With r²SCAN, we obtain for Mg2NbAg3 [P4/mmm, tetragonal] (on the lattice of Mg2NbPd3) a ρph(300 K) in the ab plane of 6.889 μΩ·cm, a c-axis ρe-ph at 300 K of 19.01 μΩ·cm and an electronic mean free path at T = 300 K of 14.50 nm.

Calculations on ScPtSn [P63mc] with r²SCAN yield a ρph(300 K) in the ab plane of 37.77 μΩ·cm, a c-axis ρe-ph at 300 K of 35.34 μΩ·cm, a λep of 0.583 and an electronic mean free path at T = 300 K of 4.654 nm.

Calculations on SrPdAlSi2 [I-4m2, tetragonal] with r²SCAN yield a ρph(300 K) in the ab plane of 18.73 μΩ·cm, a c-axis ρe-ph at 300 K of 28.95 μΩ·cm, a λep of 0.423 and an electronic mean free path at T = 300 K of 10.21 nm.

With r²SCAN, we obtain for HfPtAgCu [I-4m2, tetragonal] a ρph(300 K) in the ab plane of 24.82 μΩ·cm, a c-axis ρe-ph at 300 K of 65.68 μΩ·cm, a λep of 0.288 and an electronic mean free path at T = 300 K of 8.360 nm.

Calculations on TaNi6Ga [P-6m2, hexagonal] with r²SCAN yield a ρph(300 K) in the ab plane of 54.72 μΩ·cm, a c-axis ρe-ph at 300 K of 19.51 μΩ·cm, a λep of 0.202 and an electronic mean free path at T = 300 K of 8.085 nm.

Calculations on TaNbSi3C5 [P3m1, trigonal] (at 4.5 GPa) with GGA-PBEsol yield a ρph(300 K) in the ab plane of 108.7 μΩ·cm, a c-axis ρe-ph at 300 K of 415.0 μΩ·cm, a λep of 0.967 and an electronic mean free path at T = 300 K of 1.879 nm.

With r²SCAN, we obtain for NbW2Pt3 [P4/mmm, tetragonal] a ρph(300 K) in the ab plane of 18.57 μΩ·cm, a c-axis ρe-ph at 300 K of 30.40 μΩ·cm, a λep of 0.712 and an electronic mean free path at T = 300 K of 5.909 nm.

With r²SCAN, we obtain for VS (vanadium monosulfide) [P-6m2, hexagonal] a ρph(300 K) in the ab plane of 20.58 μΩ·cm, a c-axis ρe-ph at 300 K of 11.32 μΩ·cm, a λep of 0.295 and an electronic mean free path at T = 300 K of 5.978 nm.

Calculations on MgYLu2O [P4/mmm] with r²SCAN yield a ρph(300 K) in the ab plane of 36.87 μΩ·cm, a c-axis ρe-ph at 300 K of 33.39 μΩ·cm, a λep of 0.375 and an electronic mean free path at T = 300 K of 6.383 nm.

Calculations on Ga2NAs [R3m] with r²SCAN yield a ρph(300 K) in the ab plane of 40.84 μΩ·cm, a c-axis ρe-ph at 300 K of 80.20 μΩ·cm, a λep of 0.233 and an electronic mean free path at T = 300 K of 14.19 nm.

Calculations on Hf4SiC2As [P-6m2] (on the lattice of Ti4SiC2As) with GGA-PBEsol yield a ρph(300 K) in the ab plane of 17.68 μΩ·cm, a c-axis ρe-ph at 300 K of 24.14 μΩ·cm, a λep of 0.295 and an electronic mean free path at T = 300 K of 10.92 nm.

Calculations on Ta2AlC [R3m, rhombohedral] (on the lattice of V2AlC) with GGA-PBEsol yield a ρph(300 K) in the ab plane of 5.266 μΩ·cm, a c-axis ρe-ph at 300 K of 28.29 μΩ·cm, a λep of 0.227 and an electronic mean free path at T = 300 K of 18.03 nm. Experimentally, unstrained Ta2AlC (P63/mmc) has a resistivity of 23 μΩ cm (273 K) and a resistivity of 25.6 μΩ cm (ceramic).

With r²SCAN, we obtain for ZrTiAg2Cu2In2 [P-4m2, tetragonal] a ρph(300 K) in the ab plane of 25.63 μΩ·cm, a c-axis ρe-ph at 300 K of 23.99 μΩ·cm, a λep of 0.355 and an electronic mean free path at T = 300 K of 5.825 nm.

Calculations on YAuSi [P-62m] with GGA-PBEsol (remark: doubtful) yield a ρph(300 K) in the ab plane of 156.2 μΩ·cm, a c-axis ρe-ph at 300 K of 55.02 μΩ·cm, a λep of 0.228 and an electronic mean free path at T = 300 K of 6.710 nm.

With r²SCAN, we obtain for Ag3Te2 [P-3m1, trigonal] a ρph(300 K) in the ab plane of 30.74 μΩ·cm, a c-axis ρe-ph at 300 K of 44.80 μΩ·cm, a λep of 0.379 and an electronic mean free path at T = 300 K of 6.773 nm.

With GGA-PBEsol, we obtain for Ti2In [P63/mmc] (remark: doubtful) a ρph(300 K) in the ab plane of 146.2 μΩ·cm, a c-axis ρe-ph at 300 K of 44.69 μΩ·cm, a λep of 0.774 and an electronic mean free path at T = 300 K of 1.445 nm.

With GGA-PBEsol, we obtain for Ag3O [P-31m] a ρph(300 K) in the ab plane of 45.13 μΩ·cm, a c-axis ρe-ph at 300 K of 26.29 μΩ·cm, a λep of 0.170 and an electronic mean free path at T = 300 K of 11.56 nm.

With r²SCAN, we obtain for Mg2YPd3 [P4/mmm, tetragonal] a ρph(300 K) in the ab plane of 10.13 μΩ·cm, a c-axis ρe-ph at 300 K of 8.545 μΩ·cm, a λep of 0.293 and an electronic mean free path at T = 300 K of 12.32 nm.

With r²SCAN, we obtain for CaMgGa3 [I-4m2] a ρph(300 K) in the ab plane of 11.98 μΩ·cm, a c-axis ρe-ph at 300 K of 23.37 μΩ·cm, a λep of 0.286 and an electronic mean free path at T = 300 K of 15.29 nm.

Calculations on Zr3Mo2 [R-3m, rhombohedral] with r²SCAN yield a ρph(300 K) in the ab plane of 68.06 μΩ·cm, a c-axis ρe-ph at 300 K of 38.86 μΩ·cm, a λep of 0.787 and an electronic mean free path at T = 300 K of 2.616 nm.

Calculations on TaNbN [P31m, trigonal] with r²SCAN yield a ρph(300 K) in the ab plane of 43.45 μΩ·cm, a c-axis ρe-ph at 300 K of 24.09 μΩ·cm, a λep of 0.441 and an electronic mean free path at T = 300 K of 5.135 nm.

Calculations on W5MoSi2 [P-4m2, tetragonal] (on the lattice of V5MoSi2) with GGA-PBEsol yield a ρph(300 K) in the ab plane of 8.194 μΩ·cm, a c-axis ρe-ph at 300 K of 8.813 μΩ·cm, a λep of 0.350 and an electronic mean free path at T = 300 K of 11.05 nm.

Calculations on Pd5CdAs [P4/mmm, tetragonal] (on the lattice of Pd5InAs) with r²SCAN yield a ρph(300 K) in the ab plane of 9.187 μΩ·cm, a c-axis ρe-ph at 300 K of 7.898 μΩ·cm, a λep of 0.172 and an electronic mean free path at T = 300 K of 18.43 nm.

Calculations on HfNi2Si2 [I4/mmm, tetragonal] (+2% uniaxial strain along [001]) with GGA-PBEsol yield a ρph(300 K) in the ab plane of 15.50 μΩ·cm, a c-axis ρe-ph at 300 K of 8.405 μΩ·cm, a λep of 0.274 and an electronic mean free path at T = 300 K of 8.891 nm.

With r²SCAN, we obtain for Ti3C2Ge [P63/mmc] (+1.6% biaxial strain in the (0001) plane) a ρph(300 K) in the ab plane of 16.52 μΩ·cm, a c-axis ρe-ph at 300 K of 22.32 μΩ·cm, a λep of 0.280 and an electronic mean free path at T = 300 K of 9.261 nm. In experiments on unstrained Ti3C2Ge (MAX phase, P63/mmc), the resistivity is 28 μΩ cm (300 K, residual resistivity ratio 5.6). In experiments on unstrained Ti3C2Ge (P63/mmc), the resistivity is 28.6 μΩ cm (ceramic).

Calculations on Ru2Ni [P-3m1, trigonal] (+0.8% biaxial strain in the (0001) plane) with GGA-PBEsol yield a ρph(300 K) in the ab plane of 13.66 μΩ·cm, a c-axis ρe-ph at 300 K of 21.86 μΩ·cm, a λep of 0.701 and an electronic mean free path at T = 300 K of 3.333 nm.

With r²SCAN, we obtain for Hf4SnC2As [P-6m2, hexagonal] a ρph(300 K) in the ab plane of 13.94 μΩ·cm, a c-axis ρe-ph at 300 K of 56.45 μΩ·cm, a λep of 0.196 and an electronic mean free path at T = 300 K of 14.54 nm.

With r²SCAN, we obtain for Ti2PdN [P63/mmc, hexagonal] a ρph(300 K) in the ab plane of 31.60 μΩ·cm, a c-axis ρe-ph at 300 K of 45.62 μΩ·cm, a λep of 0.609 and an electronic mean free path at T = 300 K of 3.544 nm.

Calculations on Ag2Pd3Sn2 [R3m] (on the lattice of Mg2Pd3Sn2) with r²SCAN yield a ρph(300 K) in the ab plane of 8.696 μΩ·cm, a c-axis ρe-ph at 300 K of 21.95 μΩ·cm, a λep of 0.264 and an electronic mean free path at T = 300 K of 13.97 nm.

Calculations on W4Pt [R-3m, rhombohedral] (on the lattice of V4Pt) with GGA-PBEsol yield a ρph(300 K) in the ab plane of 25.41 μΩ·cm, a c-axis ρe-ph at 300 K of 15.58 μΩ·cm, a λep of 0.704 and an electronic mean free path at T = 300 K of 4.260 nm.

Calculations on Zr2AuC [P63/mmc, hexagonal] with r²SCAN yield a ρph(300 K) in the ab plane of 53.34 μΩ·cm, a c-axis ρe-ph at 300 K of 78.39 μΩ·cm, a λep of 0.824 and an electronic mean free path at T = 300 K of 2.287 nm.

With r²SCAN, we obtain for Ti4C2AsP [P-6m2] (on the lattice of Ti4C2SbP) a ρph(300 K) in the ab plane of 82.25 μΩ·cm, a c-axis ρe-ph at 300 K of 76.63 μΩ·cm, a λep of 0.978 and an electronic mean free path at T = 300 K of 1.902 nm.